Computed values

When CoTi (Pm3̄m) is calculated with PBE, the volume per atom is 13.3 Å³/atom.
We ran PBE on B2 AlPd (+0.8% [110] uniaxial strain) and found that its D(E) averaged from about 0.2 eV below to about 0.2 eV above EF is 0.327 states/eV per atom, its energy relative to the unstrained structure is 0.336 meV per atom and its uniaxial stress (+ tensile, − compressive) is 1.067 GPa.
We ran PBE+D3(BJ) on WSeTe (P6₃mc) (+2% [112̄0] uniaxial strain) and found that its lowest optical phonon frequency at Γ (imaginary shown as negative) is 26.64 cm⁻¹.
We ran PBE on Ti₄NiCu₃Al₄ (Pm) (-1.5% (001) biaxial strain) and found that its volume per atom is 14.3 Å³/atom.
We ran PBEsol on Cd₂SeTe (R3m) (-3% (0001) biaxial strain) and found that its calculated band gap is 0.00 eV.
When Mg₄SSe₃ (Pm) (-3.6% [001] uniaxial strain, lateral dimensions fixed) is calculated with HSE06@PBE, the calculated band gap is 3.81 eV.
We ran LDA on RbVCrO6 (Imma) and found that its lattice constant a is 6.788 Å, its b-axis length is 6.876 Å, its c-axis lattice parameter is 9.677 Å, its density is 4.182 g cm⁻³, its mean nearest-neighbour distance is 1.924 Å and its shortest O nearest-neighbour distance is 1.778 Å.
We ran PBE+D3(BJ) on InGaS2 (P-6m2) and found that its second-order elastic constant C13 is 12.08 GPa, its second-order elastic constant C33 is 37.94 GPa and its second-order elastic constant C44 is 10.44 GPa.